DFT results

Task: estimate the r²SCAN result for a neutral zinc vacancy defect (v_Zn) (site 2 of 3) in ZnMgO2 (space group No. 6) (supercell of 24 atoms).
Answer: calculated largest eigenvalue gap in the neighborhood of the Fermi level 2.091 eV and calculated highest occupied to lowest unoccupied eigenvalue gap 0.097 eV
As measured, Mg0.5Zn0.5O (alloy) has a band gap of 4.5 eV (film, metastable solid solution).

Task: estimate the PBE result for NiPtCo2Si4 (space group No. 6).
Answer: mean atomic volume 13 A^3/atom